Simulation summary

When hexagonal boron trichloride (#176) is calculated with r2SCAN+rVV10, the total magnetic moment per atom is 0.00 μB per atom.